Relaxed structures from a DFT study of In on P's site at the In core of the 90° Shockley partial in InP (F-43m)

They can include metastable forms and reference structures, such as a clean host or a free molecule. Learned potentials proposed many of the starting structures, and made any amorphous part.

The defect in the dipole's cell (In289P287), relaxed in r2SCAN:
576
Lattice="20.4103 -20.5032 0.021 22.9027 20.5032 -0.0398 0 0 16.707" pbc="T T T"
In 23.633 -16.657 0.015
P 11.418 -10.687 0.024
P 28.303 -7.243 -0.002
In 8.979 -6.357 0.017
In 30.705 -6.42 0.02
P 30.786 -3.854 0.006
P 37.704 -3.93 -0.001
P 8.948 -3.803 0.021
In 3.997 -2.975 0.011
In 1.147 0.427 0.001
In 8.522 0.551 0.045
P 36.882 2.927 -0.007
In 24.461 3.866 -0.018
P 17.4 6.399 -0.004
P 24.585 6.42 -0.009
P 31.878 6.352 0.039
In 34.305 7.237 -0.006
In 19.796 7.256 -0.01
In 27.008 7.267 -0.002
P 12.653 9.809 -0.014
P 19.833 9.813 0
P 27.054 9.828 -0.007
In 15.048 10.635 0.029
In 22.23 10.684 -0.011
In 29.475 10.687 0.008
P 22.194 13.245 -0.016
P 29.463 13.249 -0.013
In 17.401 14.026 -0.005
In 24.601 14.104 -0.021
P 24.483 16.662 -0.037
In 19.652 17.49 -0.031
P 3.578 -0.436 0.064
In 31.86 3.775 0.112
P 15.013 13.183 0.086
In 33.19 -3.084 0.287
P 33.938 -0.615 0.902
P 36.011 -0.631 1.742
P 12.803 -3.862 2.029
P 30.047 -0.493 2.002
P 15.648 -0.407 1.974
P 22.922 -0.426 2.043
In 18.09 0.415 2.036
In 40.87 0.44 2.037
In 25.364 0.451 1.983
In 9.057 7.316 2.032
In 23.245 17.509 2.048
P 22.867 20.055 2.04
P 17.635 -17.517 2.089
In 20.045 -16.654 2.094
P 19.917 -14.1 2.093
P 27.078 -14.027 2.076
In 15.034 -13.289 2.1
In 22.321 -13.241 2.092
P 15.042 -10.715 2.098
P 22.286 -10.683 2.086
P 29.445 -10.648 2.076
In 31.86 -9.884 2.086
In 10.213 -9.786 2.118
In 17.464 -9.836 2.095
In 24.681 -9.809 2.088
P 17.52 -7.269 2.095
P 24.72 -7.255 2.082
P 31.848 -7.347 2.09
P 10.237 -7.207 2.108
In 12.701 -6.405 2.079
In 19.943 -6.409 2.086
In 27.118 -6.407 2.082
P 27.226 -3.851 2.07
P 5.268 -3.799 2.108
P 20.096 -3.849 2.085
In 36.522 -3.143 2.102
In 15.256 -2.954 2.059
In 22.516 -2.968 2.07
In 29.623 -3.033 2.09
In 7.703 -2.895 2.109
In 4.863 0.433 2.109
P 4.41 2.977 2.075
P 18.444 2.965 2.064
P 25.689 2.996 2.055
P 11.356 3.197 2.115
In 35.545 3.709 2.079
In 20.849 3.841 2.066
In 28.147 3.824 2.068
In 6.756 3.934 2.057
In 13.777 3.925 2.072
P 35.507 6.303 2.069
P 20.982 6.4 2.079
P 28.232 6.389 2.079
P 13.827 6.466 2.083
In 30.669 7.23 2.131
In 16.233 7.257 2.087
In 23.385 7.277 2.078
P 16.245 9.805 2.112
P 23.435 9.837 2.08
P 30.701 9.809 2.096
In 18.636 10.658 2.089
In 25.848 10.701 2.079
P 18.594 13.211 2.092
P 25.83 13.265 2.071
In 20.982 14.083 2.074
In 28.25 14.139 2.074
P 20.855 16.64 2.057
In 34.231 -6.534 2.221
P 7.344 -0.336 2.178
In 11.337 0.66 2.152
P 33.03 2.881 2.249
P 34.172 -3.997 2.41
In 32.351 0.415 2.647
In 28.822 0.431 4.033
In 37.098 0.42 3.992
In 11.638 -2.973 4.125
P 3.583 -0.438 4.15
P 26.434 -0.43 4.119
P 39.579 -0.444 4.053
In 1.169 0.43 4.141
In 21.718 0.436 4.134
P 14.912 2.985 4.145
P 22.052 2.985 4.146
P 36.853 2.961 4.148
In 39.296 3.823 4.129
In 24.475 3.855 4.142
P 24.462 16.652 4.141
In 19.652 17.521 4.132
P 21.238 -17.525 4.18
In 23.635 -16.661 4.182
P 16.281 -14.123 4.181
P 23.508 -14.105 4.18
In 18.699 -13.256 4.178
In 25.894 -13.229 4.181
P 11.423 -10.701 4.198
P 18.68 -10.696 4.176
P 25.85 -10.68 4.176
In 13.849 -9.822 4.193
In 21.09 -9.832 4.174
In 28.244 -9.85 4.169
P 13.889 -7.253 4.195
P 21.142 -7.274 4.168
P 28.248 -7.31 4.171
In 30.662 -6.583 4.185
In 16.318 -6.377 4.178
In 23.542 -6.395 4.166
In 9.039 -6.258 4.195
P 30.644 -4.06 4.163
P 37.715 -3.905 4.202
P 16.44 -3.807 4.179
P 23.684 -3.839 4.157
P 9.065 -3.649 4.202
In 3.966 -2.984 4.179
In 18.898 -2.971 4.168
In 26.087 -2.975 4.154
P 12.361 -0.494 4.151
P 19.267 -0.425 4.154
In 14.739 0.423 4.186
P 29.346 2.949 4.179
P 7.86 3.126 4.168
In 17.305 3.837 4.164
In 10.205 4.065 4.204
P 31.874 6.343 4.243
P 17.399 6.394 4.178
P 24.6 6.418 4.158
P 10.229 6.582 4.155
In 34.308 7.219 4.165
In 12.651 7.306 4.169
In 19.796 7.251 4.169
In 27.022 7.278 4.162
P 12.643 9.845 4.172
P 19.829 9.807 4.174
P 27.077 9.847 4.163
In 15.055 10.62 4.208
In 22.225 10.679 4.168
In 29.501 10.726 4.175
P 22.187 13.237 4.162
P 29.514 13.307 4.16
In 17.403 14.043 4.185
In 24.591 14.096 4.155
In 31.844 3.766 4.332
P 15.034 13.159 4.262
In 8.394 0.607 4.357
In 32.931 -3.12 4.488
P 32.253 -0.631 5.127
In 10.824 0.612 5.805
P 30.172 -0.623 5.944
P 36.133 -0.505 6.138
In 40.838 0.421 6.143
P 20.109 -3.847 6.242
In 29.585 -3.116 6.235
In 22.526 -2.967 6.247
P 22.912 -0.425 6.222
In 25.326 0.466 6.226
P 25.669 3.009 6.242
P 11.403 3.078 6.206
In 20.881 3.843 6.242
In 13.803 3.876 6.245
In 28.113 3.855 6.238
P 13.824 6.429 6.241
In 23.397 7.27 6.248
P 25.812 13.243 6.243
In 20.982 14.093 6.247
In 28.228 14.105 6.242
P 20.849 16.652 6.225
In 23.24 17.519 6.225
P 22.872 20.069 6.183
P 17.607 -17.533 6.26
In 20.023 -16.669 6.264
P 19.904 -14.112 6.268
P 27.068 -14.048 6.285
In 15.081 -13.254 6.276
In 22.308 -13.251 6.266
P 15.069 -10.694 6.273
P 22.278 -10.692 6.264
P 29.437 -10.631 6.273
In 31.853 -9.864 6.287
In 10.221 -9.783 6.283
In 17.486 -9.825 6.263
In 24.67 -9.813 6.259
P 17.539 -7.264 6.252
P 24.706 -7.261 6.258
P 31.848 -7.324 6.297
P 10.237 -7.197 6.283
In 19.958 -6.405 6.254
In 27.105 -6.429 6.259
In 12.684 -6.339 6.283
P 27.19 -3.877 6.255
P 5.215 -3.843 6.266
P 12.757 -3.757 6.304
In 36.518 -3.052 6.275
In 7.627 -2.923 6.27
In 15.257 -2.93 6.292
P 7.023 -0.422 6.29
In 4.645 0.425 6.287
In 18.133 0.426 6.292
P 4.37 2.982 6.266
P 18.479 2.975 6.25
In 35.641 3.832 6.28
In 6.732 3.903 6.277
P 20.994 6.403 6.254
P 28.223 6.414 6.258
P 35.559 6.389 6.256
In 9.035 7.335 6.257
In 16.224 7.251 6.27
In 30.658 7.26 6.306
P 16.242 9.8 6.295
P 23.435 9.829 6.253
P 30.701 9.832 6.27
In 18.636 10.649 6.263
In 25.847 10.684 6.251
P 18.601 13.201 6.264
In 34.242 -6.525 6.365
P 15.687 -0.391 6.388
P 33.216 2.935 6.432
P 34.198 -3.981 6.484
In 33.851 0.462 6.822
P 10.504 -0.473 8.097
P 26.62 -0.417 8.245
In 29.113 0.442 8.185
In 37.377 0.394 8.171
In 25.875 -13.18 8.349
P 25.864 -10.631 8.35
P 13.91 -7.262 8.34
P 21.144 -7.263 8.348
In 16.343 -6.41 8.346
In 23.546 -6.386 8.347
P 16.492 -3.855 8.336
P 23.695 -3.825 8.338
In 18.933 -2.993 8.34
In 11.28 -2.937 8.284
In 26.099 -2.946 8.337
P 19.372 -0.458 8.326
P 39.769 -0.457 8.284
In 21.767 0.444 8.317
P 36.883 2.924 8.347
P 7.917 2.998 8.337
P 22.063 2.993 8.336
P 29.379 2.981 8.307
P 14.999 3.114 8.336
In 39.303 3.829 8.327
In 10.274 3.921 8.312
In 17.374 3.906 8.342
In 24.478 3.87 8.335
P 24.594 6.424 8.343
P 10.239 6.468 8.313
In 34.307 7.238 8.348
In 12.645 7.263 8.33
In 19.829 7.286 8.345
P 12.646 9.804 8.339
P 27.054 9.826 8.347
In 22.24 10.695 8.342
P 29.445 13.241 8.341
P 22.191 13.252 8.338
In 17.4 14.026 8.348
In 24.597 14.103 8.333
P 24.467 16.659 8.317
In 19.654 17.49 8.323
P 21.211 -17.529 8.359
In 23.6 -16.655 8.365
P 16.292 -14.12 8.364
P 23.5 -14.095 8.359
In 18.707 -13.25 8.361
P 11.42 -10.683 8.378
P 18.683 -10.69 8.355
In 13.851 -9.828 8.358
In 21.093 -9.825 8.354
In 28.259 -9.775 8.35
P 28.298 -7.227 8.354
In 8.957 -6.381 8.374
In 30.705 -6.416 8.373
P 30.786 -3.851 8.359
P 37.705 -3.929 8.353
P 8.856 -3.824 8.374
In 3.976 -2.984 8.365
P 3.544 -0.445 8.407
In 1.119 0.421 8.351
In 8.133 0.422 8.41
P 17.438 6.449 8.354
P 31.879 6.355 8.392
In 27.015 7.267 8.351
P 19.844 9.836 8.354
In 15.043 10.632 8.383
In 29.475 10.68 8.362
P 15.012 13.181 8.44
In 14.54 0.598 8.49
In 31.86 3.777 8.464
In 33.192 -3.083 8.641
P 33.941 -0.614 9.257
In 12.061 0.603 9.761
P 36.014 -0.631 10.097
P 12.764 -3.743 10.297
In 25.379 0.455 10.34
P 17.633 -17.522 10.448
P 27.065 -14.036 10.418
In 15.037 -13.298 10.449
P 15.052 -10.726 10.439
P 22.285 -10.683 10.442
P 29.437 -10.637 10.425
In 31.855 -9.882 10.438
In 17.471 -9.842 10.444
In 24.678 -9.804 10.442
P 17.532 -7.276 10.442
P 31.847 -7.345 10.443
P 24.718 -7.25 10.436
In 19.951 -6.41 10.438
In 27.115 -6.399 10.44
In 12.686 -6.321 10.387
P 20.108 -3.849 10.436
P 27.224 -3.842 10.426
In 22.525 -2.962 10.424
In 29.623 -3.03 10.444
In 15.284 -2.936 10.399
P 30.041 -0.489 10.354
P 15.898 -0.442 10.415
P 22.941 -0.421 10.403
In 18.268 0.422 10.433
In 40.878 0.436 10.401
P 4.373 2.977 10.425
P 11.415 3.04 10.379
P 18.497 2.98 10.428
P 25.695 3.001 10.414
In 35.546 3.707 10.432
In 28.152 3.828 10.425
In 6.723 3.921 10.384
In 13.776 3.943 10.401
In 20.888 3.855 10.43
P 35.508 6.302 10.422
P 21 6.412 10.434
P 28.237 6.394 10.435
P 13.834 6.48 10.431
In 9.037 7.33 10.374
In 16.24 7.267 10.442
In 23.4 7.282 10.434
P 23.438 9.841 10.434
In 18.638 10.664 10.444
In 25.849 10.697 10.435
P 18.595 13.217 10.447
P 25.819 13.258 10.426
In 20.983 14.087 10.43
In 28.237 14.122 10.435
P 20.855 16.643 10.414
In 23.246 17.511 10.409
P 22.881 20.059 10.417
In 20.042 -16.656 10.456
P 19.915 -14.103 10.45
In 22.318 -13.241 10.451
In 10.22 -9.774 10.472
P 10.24 -7.189 10.459
P 5.232 -3.822 10.466
In 36.523 -3.144 10.456
In 7.658 -2.929 10.506
In 4.753 0.43 10.49
In 30.673 7.236 10.486
P 16.247 9.813 10.466
P 30.707 9.817 10.451
In 34.231 -6.535 10.575
P 7.19 -0.395 10.606
P 33.029 2.882 10.602
P 34.172 -3.997 10.763
In 32.348 0.416 10.999
P 12.347 -0.442 12.1
In 37.099 0.421 12.347
P 39.58 -0.443 12.413
In 28.822 0.433 12.391
In 10.22 4.017 12.431
P 21.238 -17.525 12.543
In 23.635 -16.661 12.55
P 16.282 -14.123 12.536
P 23.508 -14.106 12.538
In 18.699 -13.256 12.536
In 25.894 -13.228 12.527
P 11.423 -10.699 12.549
P 18.68 -10.696 12.532
P 25.849 -10.678 12.527
In 13.848 -9.818 12.513
In 21.09 -9.832 12.53
In 28.244 -9.849 12.526
P 21.141 -7.273 12.525
P 28.247 -7.309 12.526
P 13.89 -7.249 12.477
In 30.662 -6.582 12.538
In 16.322 -6.387 12.521
In 23.541 -6.393 12.523
P 30.643 -4.06 12.516
P 16.451 -3.824 12.515
P 23.684 -3.837 12.516
In 18.905 -2.975 12.515
In 26.086 -2.972 12.513
In 11.671 -2.903 12.471
P 26.433 -0.426 12.483
In 1.179 0.43 12.533
In 14.719 0.388 12.5
In 21.773 0.438 12.52
P 14.909 2.969 12.47
P 22.064 2.99 12.519
P 29.347 2.951 12.536
P 36.853 2.962 12.503
P 7.845 3.14 12.489
In 17.294 3.829 12.505
In 39.297 3.823 12.488
In 24.484 3.86 12.507
P 17.403 6.39 12.526
P 24.606 6.422 12.517
P 10.235 6.548 12.457
In 34.308 7.221 12.517
In 12.646 7.31 12.51
In 19.797 7.251 12.519
In 27.027 7.282 12.52
P 12.641 9.848 12.522
P 19.831 9.807 12.527
P 27.081 9.851 12.519
In 22.227 10.68 12.522
In 29.505 10.732 12.531
P 22.188 13.238 12.517
P 29.521 13.313 12.516
In 17.403 14.044 12.541
In 24.592 14.097 12.514
P 24.464 16.654 12.502
In 19.652 17.522 12.49
In 9.048 -6.244 12.554
P 37.715 -3.903 12.558
P 9.088 -3.636 12.557
In 3.97 -2.985 12.554
P 3.597 -0.437 12.585
P 19.346 -0.439 12.565
P 31.874 6.344 12.598
In 15.053 10.621 12.561
P 15.033 13.16 12.616
In 8.327 0.617 12.681
In 31.844 3.767 12.686
In 32.931 -3.12 12.841
P 32.252 -0.631 13.478
In 10.849 0.691 13.78
P 30.172 -0.625 14.299
P 36.129 -0.505 14.49
In 40.837 0.426 14.505
P 11.386 3.13 14.48
In 13.777 3.896 14.541
P 17.611 -17.527 14.619
In 20.029 -16.667 14.627
P 19.906 -14.11 14.627
P 27.081 -14.027 14.63
In 22.312 -13.25 14.626
In 15.077 -13.244 14.624
P 15.059 -10.682 14.61
P 22.278 -10.691 14.621
P 29.448 -10.65 14.616
In 31.856 -9.864 14.64
In 10.218 -9.783 14.636
In 17.48 -9.823 14.617
In 24.671 -9.818 14.614
P 17.53 -7.264 14.607
P 24.706 -7.264 14.613
P 10.245 -7.203 14.632
In 12.706 -6.383 14.585
In 19.95 -6.407 14.611
In 27.106 -6.434 14.616
P 20.102 -3.851 14.601
P 27.189 -3.881 14.611
P 5.257 -3.821 14.626
P 12.791 -3.837 14.597
In 29.584 -3.118 14.589
In 36.516 -3.051 14.63
In 15.248 -2.963 14.62
In 22.52 -2.972 14.606
In 7.686 -2.906 14.65
P 22.924 -0.431 14.615
In 18.087 0.414 14.634
In 25.334 0.465 14.599
P 4.401 2.981 14.62
P 18.442 2.964 14.606
P 25.671 3.008 14.606
In 20.851 3.836 14.601
In 35.639 3.834 14.633
In 6.752 3.933 14.608
In 28.114 3.855 14.597
P 13.831 6.446 14.581
P 20.984 6.397 14.608
P 28.223 6.413 14.616
P 35.557 6.391 14.608
In 9.065 7.309 14.58
In 16.228 7.255 14.614
In 23.389 7.268 14.603
P 16.246 9.803 14.647
P 23.435 9.829 14.608
P 30.7 9.831 14.625
In 18.639 10.65 14.616
In 25.849 10.69 14.606
P 18.604 13.201 14.619
P 25.825 13.252 14.598
In 20.984 14.093 14.603
In 28.244 14.122 14.601
P 20.851 16.652 14.581
In 23.243 17.52 14.586
P 22.868 20.069 14.558
P 31.848 -7.324 14.65
In 34.242 -6.524 14.719
P 15.634 -0.414 14.717
In 4.757 0.429 14.694
In 30.657 7.26 14.661
P 34.196 -3.981 14.838
P 7.167 -0.389 14.76
P 33.216 2.935 14.785
In 33.848 0.462 15.174
In 11.405 -0.32 16.303
In 29.117 0.439 16.542
In 37.37 0.397 16.523
P 39.757 -0.459 16.635
P 26.628 -0.424 16.609
In 10.284 3.942 16.624
P 21.236 -17.523 16.714
P 16.285 -14.108 16.717
P 23.515 -14.097 16.713
In 18.703 -13.245 16.716
In 25.89 -13.182 16.706
P 18.676 -10.684 16.711
P 25.871 -10.634 16.704
In 13.851 -9.832 16.709
In 21.088 -9.825 16.708
In 28.273 -9.795 16.699
P 13.901 -7.272 16.688
P 21.137 -7.264 16.704
In 16.331 -6.408 16.702
In 23.543 -6.393 16.703
P 16.474 -3.853 16.695
P 23.692 -3.832 16.695
In 11.454 -2.997 16.692
In 18.914 -2.998 16.694
In 26.096 -2.951 16.692
P 19.306 -0.457 16.691
In 21.717 0.437 16.682
In 14.212 0.542 16.693
P 14.868 3.04 16.671
P 22.041 2.985 16.689
P 29.381 2.978 16.662
P 7.926 3.061 16.686
In 17.275 3.843 16.689
In 39.299 3.839 16.68
P 10.26 6.485 16.663
In 12.664 7.269 16.678
